Q: What does DFT (r2SCAN) give for CaFeO₂Cl(100) surface (No. 12) (18.7 Å thick) (remark: not the ground state)?
A: The total magnetic moment per atom is 0.90 μ_B/atom.

Q: What does DFT (LDA) give for a (100) film of MgMnGe (about 8 Å thick, with Ga for the outermost Mg)?
A: The total magnetic moment per atom is 0.88 μ_B/atom.

Task: estimate the HSEsol result for Ru₂Co₃Ni(112̄0) surface (No. 156) (7.8 Å thick) (remark: doubtful: the cells may be in different spin or electronic states, so their differences needn't come from the stated change).
Answer: total magnetic moment per atom 1.35 μ_B/atom

Task: estimate the HSEsol result for Ni₂Cu(001) surface (No. 15) (8.1 Å thick) (remark: doubtful: the cells may be in different spin or electronic states, so their differences needn't come from the stated change).
Answer: total magnetic moment per atom 0.57 μ_B/atom

Q: What does hybrid DFT (HSE06) give for Ru₄Pt₂CoNiAl₈ (No. 139) (remark: doubtful)?
A: The total magnetic moment per atom is 0.04 μ_B/atom.

Task: estimate the BEEF-vdW result for Zr₂Co₃Ni₃ (No. 47).
Answer: total magnetic moment per atom 0.29 μ_B/atom

Q: What does hybrid DFT (HSE06) give for the (11-20) surface of CoAg2Al2 (R3m) (5.6 Å film)?
A: The total magnetic moment per atom is 0.35 μ_B/atom.

Task: estimate the LDA+U result for Cs₂CuMnI₅Cl (No. 42).
Answer: total magnetic moment per atom 0.40 μ_B/atom

Q: What does BLYP+SOC give for CeGa₂(112̄0) surface (No. 191) (6.3 Å thick)?
A: The total magnetic moment per atom is 0.34 μ_B/atom.

Task: estimate the WC result for a (11-20) film of RbMgCrBr6 (about 10 Å thick, with Cl for the outermost Br).
Answer: total magnetic moment per atom 0.33 μ_B/atom

Task: estimate the BEEF-vdW result for Co₄Pd(101̄1) surface (No. 164) (8.8 Å thick).
Answer: total magnetic moment per atom 1.45 μ_B/atom

Experimentally, MnCo2Ge (Heusler, Fm-3m) has a saturation moment per atom of 1.23 μB.
Task: estimate the hybrid DFT (HSE06) result for MnCo₂Ge (No. 139).
Answer: total magnetic moment per atom 1.37 μ_B/atom